Calculated properties

Crystal  Space group  System  Method  Remark  Surface energy [J/m2]
In2GaPAs2 (100) surface  Imm2, no. 44  6.3 Å thick film  MACE-MPA-0 (machine-learned potential)  -  0.51
ordered W0.5Mo0.5N (100) surface  Pmm2, no. 25  4.3 Å thick film  PET-OMAD-S (machine-learned potential)  -  2.27
SnSi2CGe2 (010) surface  Cm, no. 8  7.4 Å thick film  PBEsol+D3(BJ)  doubtful: it includes the strain energy of another functional's geometry  1.06
gamma-aluminium hydride (010) surface  -  7.3 Å thick film  PBEsol+D3(BJ)  doubtful: the cells may differ in a second way, such as a distortion that only some of them made, so their differences needn't come from the stated change  0.38
Bi2Pd (100) surface  I4/mmm, no. 139  8.4 Å thick film  PBEsol  doubtful: it includes the strain energy of another functional's geometry  0.66
ordered InP0.6As0.2Sb0.2 (11-20) surface  R3m, no. 160  8.7 Å thick film  PBEsol  doubtful: it includes the strain energy of another functional's geometry  0.54
Ta5NbN6 (10-10) surface  P-62m, no. 189  13.5 Å thick film  r2SCAN  doubtful: it includes the strain energy of another functional's geometry  3.42
LiC (010) surface  Immm, no. 71  21.7 Å thick film  r2SCAN  doubtful: it includes the strain energy of another functional's geometry  0.93
MgCdZnO3 (11-20) surface  P3m1, no. 156  5.0 Å thick film  MACE-MPA-0 (machine-learned potential)  -  0.90
ordered Sc0.5Al0.5N (11-20) surface  R-3m, no. 166  6.1 Å thick film  PET-OMat-S (machine-learned potential)  -  2.29
ZrTiSi2  Pmc21  (010) surface, 15.4 Å film  PET-OMat-S (machine-learned potential)  -  2.14
MnCoP (010) surface  Pnma, no. 62  3.4 Å thick film  PBE  -  2.06
HfNiSi2 (100) surface  Pmn21, no. 31  3.8 Å thick film  PBEsol  -  1.71
B2 HfCo  Pm-3m  (110) surface, 4.4 Å film  PBEsol  -  1.77
ordered Sn0.5Ge0.5O2 (010) surface  Cmmm, no. 65  9.8 Å thick film  SevenNet-0 (machine-learned potential)  -  0.98
B2 AuZn  Pm-3m  (110) surface, 13.5 Å film  r2SCAN  doubtful: it includes the strain energy of another functional's geometry  0.98
TiRhCoAl  P4mm  (110) surface, 8.5 Å film  PBE  doubtful: it includes the strain energy of another functional's geometry  1.63
Cu3Au-type MnNi3 (111) surface  -  6.2 Å thick film  PET-OMat-S (machine-learned potential)  -  2.06
AlVC2 (10-10) surface  P63mc, no. 186  5.7 Å thick film  MACE-MPA-0 (machine-learned potential)  -  1.54
B1 yttrium monoantimonide (001) surface  -  9.2 Å thick film  PBEsol  -  0.65
AlRhCo2 (110) surface  Pmmm, no. 47  4.2 Å thick film  LDA  doubtful: it includes the strain energy of another functional's geometry  2.25
ordered CoGe0.5Si0.5 (001) surface  P21, no. 4  9.0 Å thick film  LDA  doubtful: it includes the strain energy of another functional's geometry  2.39
ordered AlP0.2As0.6Sb0.2 (010) surface  Imm2, no. 44  8.2 Å thick film  PBEsol  doubtful: it includes the strain energy of another functional's geometry  0.76
ordered AlP0.6As0.4 (11-20) surface  R3m, no. 160  3.9 Å thick film  PBE  doubtful: it includes the strain energy of another functional's geometry  0.66